First-principles data

amorphous Al2O3 with 7.2 OH per nm², reaction OH* + OctSH → C8H17S* + H2O (OctSH = 1-octanethiol), 2.22 nm² cell, gas at 10 Pa; transition-state theory on ωB97M-V//r2SCAN+rVV10 (remark: r2SCAN+rVV10 missed its lab check on sticking probabilities; a lower path may exist; one patch of a glass that a learned potential made; the slab has a lower form); Arrhenius Ea of the reaction from the adsorbed state at 250 °C: 1.18 eV; lg(k/s⁻¹) for the reaction starting from the adsorbed state, 250 °C: 0.7; log10 of the backward rate constant (s⁻¹) at 250 °C: 10.5; log10 of the reactive sticking probability at 250 °C: -6.6
Ag interstitial in a-As2Se3, mean over cells' lowest sites; DD-PBE0 on r2SCAN geometries (remark: not checked against measurements; a learned potential made the glass; the guest binds to a flaw of the glass in some cells); charge-state transition level (1+/1−) referenced to the VBM: 0.97 eV
[La(H3SiO4)(H2O)7]2+ (solvent: water), square antiprismatic, singlet, ligand bound by 1 O, protonated at O ×3; ligand, in any protonation state: silicate; B3LYP-D4/C-PCM with no outer waters; bond distance R(La–O) to the ligand: 2.398 Å; d_min(La–OH2): 2.637 Å; maximum La–O(water) bond length: 2.686 Å
the gas-phase dissociative electron attachment e⁻ + SnH2(CF3) → SnH(CF3)⁻ + H; ωB97M-V//ωB97X-D3(BJ) (remark: not checked against measurements); thermodynamic threshold energy at 0 K: 0.18 eV
clean m-HfO2(001), O atom (bonded to O and Hf of the surface) of reacted O3 (split into O2 (on Hf) and O (on Hf and O)), coverage 0.95 per nm²; r2SCAN+rVV10 (remark: the surface is metastable, as it has a lower form; other products may be lower); d(O–O) to the surface: 1.32 Å; O–Hf bond length to the surface: 2.22 Å; height above the topmost non-hydrogen atom of the adsorbate-free surface: 0.8 Å
cyclo-CCCH2CHCHCHCHCH2_ads at the Al/Ir-terminated IrAl(110) surface; rev-vdW-DF2 (remark: this method missed its lab check); ΔEf [CH4(g)/H2(g) reference]: 7.36 eV
gas-phase reaction ZnH(OSiMe3) → ZnH + OSiMe3; r2SCAN-D4//PBE0-D3(BJ) (remark: not checked against measurements); reaction enthalpy for bond cleavage at 298 K: 428.6 kJ mol⁻¹
beta-Si3N4 (0001) surface, 6.0 NH2/nm² + 6.0 NH/nm², reaction N-H* + AlMe3 → N-AlMe2* + CH4 (first ligand exchange), 1.50 nm² cell; ωB97M-V//r2SCAN+rVV10 with a CCSD(T) cluster correction (remark: not checked against measurements); energy of adsorption before reaction, with negative values for bound states: -1.50 eV; energy of the separated products relative to the separated reactants: -1.39 eV; reaction energy from separated reactants to adsorbed products, before desorption: -1.55 eV; desorption energy E_des (gaseous product): 0.16 eV
gas-phase dissociation AlMe3(AsH3)⁻ (in loosely held pieces) → AlMe2(AsH3) + CH3⁻; ωB97M-V//ωB97X-D3(BJ) (remark: not checked against measurements); D(0 K): 4.06 eV
amorphous ZrO2 on amorphous Al2O3, Zr atom (bonded to 6 O at 1.99 to 2.61 Å; 2.2 Å from the defect's centre; 0.6 Å into the amorphous ZrO2 from the interface) at an O vacancy (charge +2; 0.3 Å into the amorphous Al2O3 from the interface) in a stack; HSE (remark: one small model of the interface; includes a wider rearrangement of the stack; atoms move off their sites; the defect has rebonded away from its first site); q_IAO(Zr) in the ground state: 1.70 e
(111) surface of aluminum carrying 0.9 F per nm² on the terrace, etch step *AlF + *F → AlF2(g) (the Al is an adatom, and takes F from the terrace), 1.10 nm² cell; RPBE//r2SCAN+rVV10 (remark: not checked against measurements; the open-shell product is less sure; the saddle may be that of another motion); overall barrier including desorption (largest rise from any state to a later one): 1.70 eV
hexafluoroacetylacetone (enol) adsorbed on W(110), with half a layer of O in threefold hollows (2×1), coverage 0.88 per nm², intact; r2SCAN+rVV10; shortest O(adsorbate)-W(surface) bond length: 2.12 Å; shortest C(adsorbate)-W(surface) bond length: 2.38 Å; largest change in carbon-oxygen bond length on adsorption: 0.179 Å; largest Δd(C-C) on adsorption: 0.118 Å; largest change in oxygen-hydrogen bond length on adsorption: -0.029 Å
Si at the Ir/TiN coincidence phase boundary with (111) planes facing each other and Ti-terminated TiN, one solute atom per 1.02 nm², matched at 16:13 surface cells, rotated by 13.9°, TiN strained by 0.8% and 0.8%; r²SCAN (remark: not checked against measurements; an idealized interface, with no sites tried inside the TiN); solute segregation energy to the lowest-energy site from a substitutional site in bulk Ir (negative if bound): -0.07 eV
S at the Σ5 (310)[001] symmetric tilt grain boundary in fcc Ir, interstitial, 1.07 solute atoms per nm²; r²SCAN; minimum S–Ir separation: 2.27 Å; net atomic charge of the S solute from Bader analysis: -0.29 e; expansion normal to the boundary relative to the clean boundary: 0.11 Å
reaction Rh(CH2CHCHCH2)Cp(g) + 47/4 O2(g) → Rh(s) + 9 CO2(g) + 11/2 H2O(g); rev-vdW-DF2 (remark: this method missed its lab check, putting depositions too far uphill); ΔE_rxn (electronic): -50.04 eV; ΔG_rxn (200 °C, each gas at 1 bar): -50.60 eV; ΔG_rxn (300 °C, each gas at 1 bar): -50.79 eV; ΔG_rxn (400 °C, each gas at 1 bar): -50.99 eV
the reaction Cu(dmap)* → Cu(CH3N(CH3)CH2CH(CH2)O)* + H* on Al-terminated θ-CuAl2(001), dmap: 1-dimethylamino-2-propoxide; rev-vdW-DF2; stretched C-H bond length in the TS geometry (bond breaking): 1.58 Å; abs(ν_imag) at the TS, rigid slab: 1231 cm⁻¹; total net Bader charge of the adsorbed species in the TS geometry: -2.18 e; ZPVE correction to the forward barrier height: -0.22 eV